Calculated properties

SnGeAs4Te8 [C2/m] by LDA (remark: doubtful: it includes the strain energy of another functional's geometry) → ΔE_mix vs. R-3m GeAs2Te4 and R-3m SnAs2Te4 4.026 meV per atom